r2SCAN+rVV10 gives SrInI3 (#63) an electron density of states mass of 0.56 m_e, an effective density of conduction states at 300 K of 1e+19 per cm³, a distance to the next conduction band of 0.42 eV, a hole mass of 1.8 m_e, a hole density of states mass of 1.6 m_e and an effective density of valence states at 300 K of 5.1e+19 per cm³.
r2SCAN gives SrPt2B2C (#139) a resistivity times mean free path along worst axis of 29.7 ×10⁻¹⁶ Ω m².
r2SCAN predicts that SrMgSn3 (I-4m2) has a mean Bader basin volume (Sr) of 22.4 Å³, a mean Bader basin volume (Mg) of 8.3 Å³ and a mean Bader basin volume (Sn) of 39.4 Å³.
r2SCAN predicts that Au12Zn3Al (P4/mmm) has a mean Bader basin volume (Au) of 18.7 Å³, a mean Bader basin volume (Zn) of 11.7 Å³ and a mean Bader basin volume (Al) of 8.2 Å³.